Calculated properties

Compound  Symmetry  System  Method  Result
corundum-type V2O3  R-3c  Li substituting for V, 1 in 16  PBEsol  density of states within about 0.4 eV of the Fermi energy 0.543 states/eV per atom; spin polarization near the Fermi level 31.01 %; net μ_spin per cell 15.19 Bohr magnetons; largest local spin magnetic moment μ_spin 1.106 Bohr magnetons
Ti2Al3  P4/m  Ga substituting for Al (next to 6 Al and 6 Ti), 1 in 24  r2SCAN+rVV10  density of states within about 0.4 eV of the Fermi energy 0.555 states/eV per atom
ordered Ta0.375Nb0.625P  Cm  -  PBEsol  density of states within about 0.4 eV of the Fermi energy 0.216 states/eV per atom
La2Ni4GeP3  Cmm2  -  AM05  density of states within about 0.4 eV of the Fermi energy 0.544 states/eV per atom